CoAuIn2 in Cmmm (+3% biaxial strain in the (100) plane) was studied in DFT-PBE, where its net spin moment equals 0.3 μB/atom.

Within DFT-r2SCAN, Ge1 O4 Si1 in P21 (+1% axial strain in the [100] direction) is found to have a lattice constant a of 5.000 Å, a unit cell dimension b of 8.403 Å, a cell length c of 5.098 Å, a density ρ of 2.928 g/cm³, a nearest-neighbor distance averaged over all atoms of 1.632 Å and a distance from germanium to the closest atom in its first coordination shell of 1.720 Å.

Cd1 Co2 Mg1 O4 in P3m1 was studied in DFT-PBE (remark: not the ground state), where its DOS within ~0.4 eV of EF equals 0.412 states/eV per atom, its spin polarization ratio near the Fermi energy equals -78.86 % and its highest spin moment of any atom equals 2.570 μB.

As2 Ga4 N1 Sb1 in Pmm2 was studied in PET-OMAD-S (machine-learned potential) (remark: without LO-TO splitting), where its highest optical phonon frequency at Γ equals 414 cm^-1.

Cu4 Nb5 Si4 in I4/m was studied in DFT (LDA), where its calculated band gap Eg equals 0.0 eV.

Within PET-OMat-S (machine-learned potential), Ge1 Ni2 Si1 in Pm is found to have a softest optical mode frequency at q = 0 (negative if unstable) of 103.2 cm^-1.

S3 Se3 Sn2 V1 in P3m1 was studied in PBE+D3(BJ), where its E_f equals -0.5 eV per atom.

Within DFT (LDA), Au1 Hg1 Pd2 in Fm-3m is found to have a calculated band gap Eg of 0.0 eV.

As1 B1 P1 Tl1 in R3m (ε_biax = -1% in the (11-20) plane) was studied in DFT-PBEsol, where its DOS at EF equals 0.141 states/eV per atom, its energy difference ΔE with respect to the unstrained lattice equals 1.707 meV atom⁻¹ and its mean in-plane stress (negative in compression) equals -1.458 GPa.

B1 H8 K1 O7 in P-1 was studied in PBE+D3(BJ) (remark: doubtful), where its hole conductivity effective mass (directional harmonic mean) equals 6.830 m₀.

Within PBE+U, Co3 O12 Sn4 Sr1 in Im-3 is found to have a mean atomic volume of 12 A^3/atom.

YInN2 in P4/mmm was studied in DFT-PBEsol, where its mean atomic volume equals 14 A^3/atom.

Mg1 O6 Sn2 Zn1 in R3 (ε_biax = +1.5% in the (0001) plane) was studied in DFT-PBE, where its electron effective mass m* equals 0.23 m₀.

TaNbRu5Pt in Pmm2 was studied in PET-OMat-S (machine-learned potential), where its E_f equals -0.3 eV per atom.

La2 Te6 W1 in R-3 (under an applied pressure of 1.5 GPa) was studied in PET-OMat-S (machine-learned potential), where its mean atomic volume equals 30 A^3/atom.

Within DFT-PBEsol, Cu10 Hf1 Sr1 in P6/mmm (ε_biax = +0.75% in the (10-10) plane) is found to have a cell length c of 8.119 Å, a density ρ of 8.750 g/cm³, a nearest-neighbor distance averaged over all atoms of 2.518 Å, a distance from hafnium to the closest atom in its first coordination shell of 2.826 Å and a maximum first-shell bond length around hafnium of 3.184 Å.